Calculations on AsCa₂Rh₃ [R3̄m] (+0.5% equibiaxial strain in (0001)) with PBEsol+DMFT yield a long-time d-shell moment in the paramagnet (maximum over sites) of 0.060 μB, a max. instantaneous d moment of 1.089 μB and a quasiparticle mass enhancement 1/Z of 1.119. With PBEsol+DMFT, we obtain for Al₃RhRu₂ [Cmmm] a long-time d-shell moment in the paramagnet (maximum over sites) of 0.123 μB, a max. instantaneous d moment of 1.378 μB and a quasiparticle mass enhancement 1/Z of 1.157.